DFT (PBEsol) gives Heusler Co2FeSi a N(E_F) for minority spin of 0.80 per eV per atom.